DFT results

Q: What does LC-ωPBE-D3(BJ)/SMD//B3LYP-D4 give for aqueous-phase Si–N bond breaking by H₃PO₄ in silicon nitride modeled by the Si(NHSiH₃)₂(NH₂)-NHSiH₃ cluster (1 M etchant, 3 more waters treated explicitly, associative channel) (remark: this method missed its lab check; ωB97M-V's Si-N barriers are far below those from measured etch rates)?
A: The maximum Gibbs energy rise from the reactants or any minimum to a later transition state at 25 °C is 33.3 kJ/mol and the log10 of the Eyring rate constant per bond (s⁻¹) at 25 °C and 1 M etchant is 7.0.

Task: estimate the PBEsol on r2SCAN+rVV10 geometries result for a shorted capacitor of tetragonal (P4mm) BaTiO3 (001) between Pt(001) electrodes (17 cation planes thick, ending in BaO, at -3% biaxial strain, fcc Pt strained to fit the film, single domain) (remark: not checked against measurements; an interface reacted).
Answer: out-of-plane electric field in the film (negative when opposite to the polarization) 0.8 MV/cm

Q: What does transition-state theory on rev-vdW-DF2//r2SCAN+rVV10 give for the reaction HfCl4 → HfCl3* + Cl* at a full inhibitor layer of acetylacetone (enol) (bound by Hacac → C5H7O2* + ½ H2; 2.7 per nm²) on clean (110) facet of W (surface cell area 1.48 nm², p = 10 Pa) (remark: not checked against measurements; from a constrained structure, not a true saddle; the product can fall back, so it assumes a further step that takes 1 s; the top may be a constrained point on the way into the layer; with estimated vibrations)?
A: The log₁₀ of the net reaction rate per surface site (s⁻¹) at 150 °C, side reactions ignored is -14.4, the log₁₀ of the net reaction rate per surface site (s⁻¹) at 250 °C, side reactions ignored is -14.4 and the log₁₀ of the net reaction rate per surface site (s⁻¹) at 350 °C, side reactions ignored is -14.3.

Task: estimate the r2SCAN on PBEsol geometries result for randomly placed interstitial C atoms in CuAl2 (I4/mcm) (11.9 per 100 lattice sites).
Answer: g(EF), electronic density of states per atom at the Fermi level 0.23 states/(eV atom)